Simulation summary

TmAuGe (P6<sub>3</sub>mc)
functional: PBEsol+SOC
density of states within about 0.2 eV of the Fermi level: 3.053 states/eV per atom
largest spin moment on one atom: 1.240 μB
largest orbital moment on one atom, in size: 2.364 μB

Zr<sub>2</sub>SiC (P6<sub>3</sub>/mmc)
functional: r2SCAN+SOC
density of states within about 0.2 eV of the Fermi level: 0.359 states/eV per atom

Ti<sub>2</sub>FeIr<sub>2</sub>PdTl<sub>2</sub> (P-4m2), at the lattice parameters of Ti<sub>2</sub>FeIr<sub>2</sub>PdAl<sub>2</sub>
functional: PBEsol+SOC
density of states within about 0.2 eV of the Fermi level: 0.550 states/eV per atom
largest spin moment on one atom: 0.842 μB
largest orbital moment on one atom, in size: 0.005 μB

Mo<sub>5</sub>Cr (C2/m)
functional: OFR2
density of states within about 0.2 eV of the Fermi level: 0.624 states/eV per atom

Ta<sub>3</sub>NbN<sub>4</sub> (Imm2), biaxial ε<sub>∥</sub> = +0.5%, (010) plane
functional: DFT (r2SCAN)
density of states within about 0.2 eV of the Fermi level: 0.033 states/eV per atom
energy relative to the unstrained cell: 1.435 meV/atom
mean in-plane stress, positive in tension: 4.043 GPa

Al<sub>2</sub>FeCu<sub>2</sub> (I4/mmm)
functional: DFT-PBEsol
density of states within about 0.2 eV of the Fermi level: 0.432 states/eV per atom

Mn<sub>2</sub>Co<sub>4</sub>AlGe (P4/mmm), +1.5% strain applied along the [001] axis
functional: MVS
density of states within about 0.2 eV of the Fermi level: 0.681 states/eV per atom
spin polarisation near the Fermi level: -29.53 %
largest spin moment on one atom: 3.272 μB

Zr5C4 (R-3m)
functional: rev-vdW-DF2
density of states within about 0.2 eV of the Fermi level: 0.429 states/eV per atom

MoMnCu<sub>6</sub> (P-6m2)
functional: N12
remark: not the ground state
density of states within about 0.2 eV of the Fermi level: 0.736 states/eV per atom
spin polarisation near the Fermi level: -18.12 %
largest spin moment on one atom: 3.574 μB

W<sub>2</sub>FeB<sub>2</sub> (P4/mbm), +0.5% strain applied along the [001] axis
functional: PBEsol+SOC
density of states within about 0.2 eV of the Fermi level: 0.504 states/eV per atom
largest spin moment on one atom: 1.504 μB
largest orbital moment on one atom, in size: 0.104 μB

Nb<sub>2</sub>MoSe<sub>4</sub>Te<sub>2</sub> (P3m1), -1.5% strain applied along the [1-100] axis
functional: r2SCAN+rVV10
density of states within about 0.2 eV of the Fermi level: 0.748 states/eV per atom
energy relative to the unstrained cell: 2.330 meV/atom
uniaxial stress, positive in tension: -1.894 GPa

iron disilicide (Fm-3m), biaxial ε<sub>∥</sub> = +0.5%, (111) plane
functional: MS2
density of states within about 0.2 eV of the Fermi level: 0.888 states/eV per atom
mean Fermi velocity: 4.102 10⁵ m/s

BaZn<sub>2</sub>Bi<sub>2</sub> (I4/mmm), +1.5% strain applied along the [110] axis
functional: BEEF-vdW
density of states within about 0.2 eV of the Fermi level: 0.276 states/eV per atom

Ta<sub>5</sub>Sb (P-62m)
functional: WC
density of states within about 0.2 eV of the Fermi level: 0.948 states/eV per atom

NbIr (P4/mmm), +2% uniaxial deformation along [001], cell otherwise fixed
functional: SCAN
density of states within about 0.2 eV of the Fermi level: 0.804 states/eV per atom
mean Fermi velocity: 6.307 10⁵ m/s

LaRhSi<sub>2</sub> (Cmcm), +1% strain applied along the [010] axis
functional: DFT (r2SCAN)
density of states within about 0.2 eV of the Fermi level: 0.507 states/eV per atom
energy relative to the unstrained cell: 0.770 meV/atom
uniaxial stress, positive in tension: 1.435 GPa

MoRh6Sn (P4/mmm), +2% biaxial strain in the (001) plane
functional: MGGAC
density of states within about 0.2 eV of the Fermi level: 0.620 states/eV per atom

Yb<sub>2</sub>Eu<sub>2</sub>Bi<sub>2</sub>O (I4/mmm), biaxial ε<sub>∥</sub> = +4.5%, (001) plane
functional: DFT (r2SCAN)
remark: doubtful: the average over energy may be far from the value at the Fermi level itself, and can even change the other way
density of states within about 0.2 eV of the Fermi level: 0.766 states/eV per atom

MoTaS<sub>4</sub> (P-6m2), -1.5% strain applied along the [0001] axis
functional: hybrid DFT (HSE06)
density of states within about 0.2 eV of the Fermi level: 0.309 states/eV per atom

Cd<sub>4</sub>SnSe<sub>5</sub> (I4/mmm), +0.75% strain applied along the [110] axis
functional: DFT (r2SCAN)
density of states within about 0.2 eV of the Fermi level: 0.119 states/eV per atom
energy relative to the unstrained cell: 0.244 meV/atom
uniaxial stress, positive in tension: 0.627 GPa

TiPt<sub>2</sub>Si<sub>6</sub> (P-3m1), at the lattice parameters of TiNi<sub>2</sub>Si<sub>6</sub>
functional: LAK
density of states within about 0.2 eV of the Fermi level: 0.355 states/eV per atom

HfZrTaTe<sub>6</sub> (P3m1)
functional: DFT (LDA)
density of states within about 0.2 eV of the Fermi level: 0.472 states/eV per atom

gamma-Cu<sub>3</sub>Sn
functional: DFT-PBEsol
density of states within about 0.2 eV of the Fermi level: 0.207 states/eV per atom
mean Fermi velocity: 12.68 10⁵ m/s

ZnInBiTe (R3m)
functional: DFT (r2SCAN)
density of states within about 0.2 eV of the Fermi level: 0.027 states/eV per atom

Lu<sub>2</sub>CuN<sub>3</sub> (Immm), at the lattice parameters of La<sub>2</sub>CuN<sub>3</sub>
functional: DFT-PBEsol
density of states within about 0.2 eV of the Fermi level: 0.537 states/eV per atom

FeRh<sub>3</sub>Al<sub>2</sub> (P4/mmm), biaxially strained by -2.4% in the (001) plane, cell otherwise fixed
functional: DFT (LDA)
density of states within about 0.2 eV of the Fermi level: 0.467 states/eV per atom
spin polarisation near the Fermi level: -55.42 %
largest spin moment on one atom: 2.880 μB
orbital moment of the most magnetic element: 0.066 μB
energy relative to the unstrained cell: 24.12 meV/atom
mean in-plane stress, positive in tension: -13.32 GPa

indium monobismuthide (P4/mmm), external pressure of 2 GPa
functional: DFT (r2SCAN)
density of states within about 0.2 eV of the Fermi level: 0.541 states/eV per atom

CaIrInSn (Cmc21), at 2 GPa
functional: DFT (r2SCAN)
density of states within about 0.2 eV of the Fermi level: 0.423 states/eV per atom
shear modulus (Hill average): 42.89 GPa
Young's modulus (Hill average): 111.4 GPa
Poisson's ratio (Hill average): 0.298
longitudinal speed of sound in a polycrystal: 4.101 km/s
transverse speed of sound in a polycrystal: 2.198 km/s

L12 TiPd<sub>3</sub>, biaxial ε<sub>∥</sub> = -1%, (111) plane
functional: HSEsol
density of states within about 0.2 eV of the Fermi level: 0.249 states/eV per atom
mean Fermi velocity: 3.997 10⁵ m/s

InGeP (Cm)
functional: AM05
density of states within about 0.2 eV of the Fermi level: 0.368 states/eV per atom

LaFeIrSn<sub>2</sub> (I-4m2)
functional: DFT (r2SCAN)
remark: not the ground state
density of states within about 0.2 eV of the Fermi level: 0.663 states/eV per atom
spin polarisation near the Fermi level: 3.72 %
largest spin moment on one atom: 2.791 μB

VNi<sub>7</sub> (Fm-3m), biaxial ε<sub>∥</sub> = +2%, (001) plane
functional: DFT (r2SCAN)
remark: doubtful
density of states within about 0.2 eV of the Fermi level: 0.939 states/eV per atom
spin polarisation near the Fermi level: -76.23 %
largest spin moment on one atom: 0.996 μB